Simulation summary

Formula & Space group & Theory & Result \\
\hline
Fe3Co8NiPd & Cm, monoclinic & PBEsol & average distance from Ni to its 12 nearest neighbors 2.475 Å; average distance from Pd to its 12 nearest neighbors 2.547 Å \\
Ru5NiIr5Co & Imm2, orthorhombic & r2SCAN & average distance from Ni to its 12 nearest neighbors 2.659 Å \\
Fe2Pt2Cu3Ni3 & Pm, monoclinic & PBEsol & average distance from Ni to its 12 nearest neighbors 2.555 Å; average distance from Cu to its 12 nearest neighbors 2.559 Å \\
IrRh2Co3Ni2 & C2/m, monoclinic & r2SCAN & average distance from Ni to its 12 nearest neighbors 2.591 Å; average distance from Co to its 12 nearest neighbors 2.591 Å \\